* aqueous [MoO2(C3H2O4)(C3H3O4)(OH)]²⁻, octahedral, singlet, ligand bound by 3 carboxyl O, protonated at carboxyl O; ligand, in any protonation state: malonate: B3LYP-D4/C-PCM with 12 explicit outer waters average Mo–O(carboxyl) bond length 2.171 Å, mean Mo–oxo bond distance 1.712 Å, mean bond length ⟨Mo–OH⟩ 1.900 Å, number of H-bonds donated to outer-shell waters 0.00, number of H-bonds accepted by the solute from the outer waters 8